Simulation summary

| crystal | space group | method | result |
|---|---|---|---|
| monoclinic AgBr6CsIn | No. 5 | r2SCAN+rVV10 | electron density of states mass 7.8 m_e; effective density of conduction states at 300 K 5.5e+20 per cm³; distance to the next conduction band of its spin 2.23 eV; hole mass 26 m_e; hole density of states mass 10 m_e; effective density of valence states at 300 K 8.4e+20 per cm³ |
| rhombohedral Ba2MnO6Pd | No. 166 | r2SCAN+U | electron density of states mass 4.1 m_e; effective density of conduction states at 300 K 2e+20 per cm³; distance to the next conduction band of its spin 0.12 eV; hole mass 17 m_e; hole density of states mass 13 m_e; effective density of valence states at 300 K 1.1e+21 per cm³ |
| rhombohedral As2Ga2O7Sr | No. 155 | r²SCAN | electron density of states mass 5.2 m_e; effective density of conduction states at 300 K 2.9e+20 per cm³; distance to the next conduction band 0.77 eV; hole mass 4.5 m_e; hole density of states mass 11 m_e; effective density of valence states at 300 K 8.9e+20 per cm³ |
| Sm3ReO8 | P21/c | r²SCAN | electron density of states mass 3.2 m_e; effective density of conduction states at 300 K 1.4e+20 per cm³; distance to the next conduction band 0.02 eV; hole mass 9.0 m_e; hole density of states mass 8.6 m_e; effective density of valence states at 300 K 6.3e+20 per cm³ |
| rhombohedral CdO6P2Rb2 | No. 166 | r²SCAN | electron density of states mass 0.48 m_e; effective density of conduction states at 300 K 8.4e+18 per cm³; distance to the next conduction band 2.52 eV; hole mass 1.3 m_e; hole density of states mass 5.0 m_e; effective density of valence states at 300 K 2.8e+20 per cm³ |
| monoclinic CCs2O3 | No. 14 | r²SCAN | electron density of states mass 0.56 m_e; effective density of conduction states at 300 K 1.1e+19 per cm³; distance to the next conduction band 0.94 eV; hole mass 28 m_e; hole density of states mass 23 m_e; effective density of valence states at 300 K 2.7e+21 per cm³ |
| CrVMoO7 | P-1 | r2SCAN+U | electron density of states mass 8.7 m_e; effective density of conduction states at 300 K 6.4e+20 per cm³; distance to the next conduction band of its spin 0.01 eV; hole mass 13 m_e; hole density of states mass 7.0 m_e; effective density of valence states at 300 K 4.7e+20 per cm³ |
| orthorhombic Ba3CeS7 | No. 44 | r2SCAN+rVV10 | electron density of states mass 27 m_e; effective density of conduction states at 300 K 3.6e+21 per cm³; distance to the next conduction band 0.00 eV; hole mass 2.3 m_e; hole density of states mass 3.2 m_e; effective density of valence states at 300 K 1.5e+20 per cm³ |
| orthorhombic O5SiV2 | No. 70 | r2SCAN+U | electron density of states mass 19 m_e; effective density of conduction states at 300 K 2e+21 per cm³; distance to the next conduction band of its spin 0.00 eV; hole mass 2.2 m_e; hole density of states mass 2.1 m_e; effective density of valence states at 300 K 7.5e+19 per cm³ |
| rhombohedral S2Sb2Te | No. 160 | r2SCAN+rVV10 | electron density of states mass 1.8 m_e; effective density of conduction states at 300 K 6.2e+19 per cm³; distance to the next conduction band 0.42 eV; hole mass 0.38 m_e; hole density of states mass 1.3 m_e; effective density of valence states at 300 K 3.8e+19 per cm³ |
| tetragonal N2Sr2Zn | No. 139 | r²SCAN | electron density of states mass 0.45 m_e; effective density of conduction states at 300 K 7.5e+18 per cm³; distance to the next conduction band 1.32 eV; hole mass 1.1 m_e; hole density of states mass 3.8 m_e; effective density of valence states at 300 K 1.8e+20 per cm³ |
| orthorhombic Gd5Lu3O12 | No. 24 | r²SCAN | electron density of states mass 0.41 m_e; effective density of conduction states at 300 K 6.7e+18 per cm³; distance to the next conduction band of its spin 0.70 eV; distance to the conduction bottom of the other spin 0.03 eV; hole mass 5.5 m_e; hole density of states mass 4.7 m_e |